* hydroxyl-covered monoclinic HfO2(-111) with OH densities of 2.3 nm⁻² (terminal) and 2.3 nm⁻² (bridging), O atom (in C6H15O3Ti; bonded to H and Ti, and to Hf of the surface) of the adsorbed product of the step O-Ti(OiPr)3* + H2O → O-Ti(OH)(OiPr)2* + iPrOH (earlier: Ti(OiPr)4 binds at O-H and loses OiPr as iPrOH), coverage = 0.76/nm2: HSE06 ΔSCF on r2SCAN+rVV10 geometries (remark: its lab check passed, but had no case like this; the product may have lower forms) O 1s binding energy (referenced to the vacuum level of the adsorbate-free surface, calibrated to one measured line) 537.26 eV, EB(O 1s) − EB(substrate O 1s) 2.07 eV